Computed values

aqueous oxidation of the Si-Si bond of Si(SiH3)(NH2)(OH)-SiH3 (a cluster model of silicon with nitrogen) by H2O2, stepwise oxidation mechanism, 3 additional explicit waters, etchant concentration 1 mol/L by LC-ωPBE-D3(BJ)/SMD//B3LYP-D4 (remark: this method missed its lab check) → relative Gibbs energy of the pre-reactive complex (25 °C, separated reactants as zero) 33.0 kJ mol⁻¹, first transition-state Gibbs energy referenced to infinitely separated reactants (silicon–oxygen bond formation and 4 hydrogen transfers, 25 °C) 63.7 kJ mol⁻¹, G(adduct intermediate) − G(separated reactants) at 25 °C -3.6 kJ mol⁻¹, G_rel of TS2 (Si–O formation + Si–Si scission + O–O scission + H transfer, 25 °C, zero at isolated reactants) 75.3 kJ mol⁻¹, G(product complex) − G(separated reactants) at 25 °C -526.7 kJ mol⁻¹